PET-OMat-S (machine-learned potential) predicts that Ni₆CuInAu₄ [Pmm2] (remark: doubtful: the cell and its end members may not have kept one structure) has an enthalpy of mixing ΔH_mix from the Pmm2 end members Ni₆CuIn₅ and Ni₆CuAu₅ of -32.97 meV per atom.
DFT-PBE predicts that Ni₆CuIn₃Au₂ [Pmm2] (remark: doubtful: it includes the strain energy of another functional's geometry) has an enthalpy of mixing ΔH_mix from the Pmm2 end members Ni₆CuIn₅ and Ni₆CuAu₅ of -5.842 meV per atom.